- beta-Si3N4 [P63/m], Si on N's site next to Ti on Si's site, charge +2, spin 3/2, on the N site with 3 Si at a mean 1.74 Å, about Cs symmetry, nucleus: Si with 4 N at 1.71 to 1.78 Å, 3.09 Å from the atom with the most spin, mean of 2 alike: HSE (remark: the ground state is unsure; the isotropic part lacks core polarization) ²⁹Si HFC A_xx (principal value of smallest magnitude) -4.94 MHz, ²⁹Si principal hyperfine coupling constant (intermediate in magnitude) -5.49 MHz, silicon-29 hyperfine interaction along the principal axis of strongest coupling -6.39 MHz
- RhAl [Pm-3m], Ge migration by the vacancy mechanism, on Al's site, paired with a vacancy of Al: optB86b-vdW on r2SCAN geometries (remark: not checked against measurements; an upper bound; activation energies built on it missed their lab check) migration energy for three-dimensional diffusion 2.08 eV, highest saddle-point energy for solute jumps, relative to the most stable solute–vacancy pair 1.57 eV
- Ru(OH)4(H2O)2 + C6H8O7 = Ru(C6H5O7)(OH)(H2O)2 + 3 H2O (aqueous), ligand, in any protonation state: citrate: r2SCAN-D4/SMD//B3LYP-D4 with 12 explicit outer waters (remark: not checked against measurements, and ωB97M-V/SMD's mean absolute error on binding constants is 2.5 log units) decimal logarithm of the equilibrium constant K at 25 °C 8.0
- surface reaction CH3CH2I_ads → C2H5_ads + I_ads on Rh(111) with 6.0 × 10¹⁴ cm⁻² of preadsorbed Cl, slab cell with a surface area of 1.01 nm²: r2SCAN+rVV10//rev-vdW-DF2 (remark: the same calculation in rev-vdW-DF2 missed its lab check on clean surfaces' barriers; the slab's lower magnetic state isn't used) forward activation barrier from the adsorbed reactant 0.95 eV, reverse barrier referenced to the products adsorbed separately 1.79 eV, transition-state destabilisation relative to the clean surface, both energies referenced to the gas (positive = less stable) 0.90 eV